H₃SBr in R3m, No. 160, ε = +3% along [11̄00], all other strain components zero | PBEsol+D4 | softest optical mode frequency at q = 0 (negative if unstable) 94.76 cm-1
Ca2AlO4 in I4/mmm | SevenNet-0 (machine-learned potential) | softest optical mode frequency at q = 0 (negative if unstable) 131.6 cm-1